Computed values

Task: estimate the PBE+D3 result for InGaAlN3 (P3m1).
Answer: atomic volume 12.6 Å³/atom

Task: estimate the PBE result for intermetallic NbCrZn4 (P63/mmc, hexagonal).
Answer: atomic volume 14.8 Å³/atom

Task: estimate the MACE-MPA-0 (machine-learned potential) result for the scandium tantalum oxide Sc3TaO7 (C2221, orthorhombic).
Answer: wavenumber of the lowest-lying optical phonon at the Brillouin zone centre (negative if imaginary) -86.99 1/cm

Q: What does PBE+D3(BJ) give for the molybdenum chromium oxide MoCrO6 (Pm, monoclinic) (remark: without LO-TO splitting)?
A: The highest optical phonon frequency at Γ is 1027 1/cm.